Calculated properties

Formula	System	Functional	Remark	lg(r_net / s⁻¹) per site, competing pathways excluded, T = 150 °C	lg(r_net / s⁻¹) per site, competing pathways excluded, T = 250 °C	lg(r_net / s⁻¹) per site, competing pathways excluded, T = 350 °C
amorphous SiO2 with 4.1 OH per nm²	reaction O-[C3H9Si]* + HfI4 → O-HfI3* + [C3H9Si]I at a full inhibitor layer of (dimethylamino)trimethylsilane (bound by SiMe3(NMe2) + H* → SiC3H9* + C2H7N; 2.8 per nm²), less one molecule per cell,, 1.45 nm² cell, gas at 10 Pa	transition-state theory on ωB97M-V//r²SCAN+rVV10	not checked against measurements; an unconfirmed saddle; one patch of a glass that a learned potential made; the slab has a lower form; with estimated vibrations	-15.2	-12.5	-10.7